First-principles data

RbPbAlTe3 [Cmcm] by r2SCAN+rVV10 → average Bader volume of Rb 30.3 Å³, average Bader volume of Pb 26.6 Å³, average Bader volume of Al 9.1 Å³, average Bader volume of Te 50.9 Å³
CoTiF6 [R-3] by r2SCAN+U → average Bader volume of Co 9.1 Å³, average Bader volume of Ti 6.5 Å³, average Bader volume of F 14.6 Å³
Sc3Ru3BP2 [P-62m] by r2SCAN meta-GGA → average Bader volume of Sc 9.4 Å³, average Bader volume of Ru 17.4 Å³, average Bader volume of B 9.1 Å³, average Bader volume of P 18.7 Å³
DyMgIn [P-62m] by r2SCAN meta-GGA → average Bader volume of Dy 20.9 Å³, average Bader volume of Mg 8.4 Å³, average Bader volume of In 46.3 Å³
EuPd3S4 [Pm-3n] by r2SCAN meta-GGA → average Bader volume of Eu 17.0 Å³, average Bader volume of Pd 18.3 Å³, average Bader volume of S 19.8 Å³
VSeCl [C2/m] by r2SCAN+rVV10 → average Bader volume of V 10.1 Å³, average Bader volume of Se 29.8 Å³, average Bader volume of Cl 24.6 Å³
Sr2Ag6Al3 [R-3c] by r2SCAN meta-GGA → average Bader volume of Sr 19.4 Å³, average Bader volume of Ag 25.7 Å³, average Bader volume of Al 13.3 Å³
CsCaAsI6 [P312] by r2SCAN+rVV10 → average Bader volume of Cs 40.9 Å³, average Bader volume of Ca 14.4 Å³, average Bader volume of As 18.4 Å³, average Bader volume of I 52.4 Å³